The reaction Ge-Se + HCl → Ge-Cl + H-Se of one molecule with one Ge-Se bond in amorphous phase of GeSe (one representative reaction site, 2.43 Å bond, target Ge linked to 2 Se and 1 Ge, leaving-group Se linked to 2 Ge at 104° to that bond) was studied in r2SCAN+rVV10 (remark: a learned potential made the glass; the attacked bond doesn't fully break), where its ΔE_ZPE at the TS (vs. free gas + empty glass) equals -0.04 eV and its zero-point vibrational energy correction to the reaction energy (isolated molecule and bare glass as reactants) equals 0.05 eV.
Within r2SCAN+rVV10, the etch step I(g) → I (on the site's own Ge), with none of the surface's bonds parted (the first reaction of I• near the Ge-Ge back bond of (*Ge)3GeI) on Ge(111), with one H on each top Ge atom (1.25 nm² cell) (remark: its electronic state is in doubt; the saddle may be that of another motion; without the halogen atom's spin-orbit coupling) is found to have a ΔZPE of the transition state relative to the separated reactants of 0.00 eV.